First-principles data

Q: What does r²SCAN with spin-orbit coupling give for Zn3WN4 [Pmn21] (temperature: 300, doping: 20)?
A: The conductivity effective mass at an electron concentration of 10²⁰ cm⁻³ and 300 K is 1.71 mₑ, the peak thermoelectric power factor (PF) for electrons at 300 K with a constant relaxation time of 10 fs is 17.2 μW/(cm K²), the doping-optimised n-type power factor along the most favourable axis at 300 K for a 10 fs scattering time is 27.0 μW/(cm K²), the hole conductivity effective mass m*c (p = 10²⁰ cm⁻³, T = 300 K) is 1.65 mₑ, the p-type PF_max (300 K, τ = 10 fs) is 5.6 μW/(cm K²) and the doping-optimized p-type power factor along the most favorable axis at 300 K for a 10 fs scattering time is 14.2 μW/(cm K²).

Task: estimate the r²SCAN result for a (230) slab of ZnIn2SnN4 [Pmn2_1].
Answer: E_surf 1.5 J m⁻²